[PBEsol on r2SCAN geometries] Cu(111) surface, bare before 9.1 Cl per nm² were added, one impact of a neutral 15 eV Ar atom, normal-incidence trajectory, lateral offset 0.84 Å from Cl (1.6 Å above top) and 0.17 Å from Cu (0.4 Å below top), T = 0 K (remark: not checked against measurements; the adsorbed layer starts crowded, so much of this may come from its strain's release; a longer run might end differently; one trajectory, not a mean): lasting energy change (of the relaxed slab and whatever left it, at rest, over the untouched slab and the free projectile) = -1.85 eV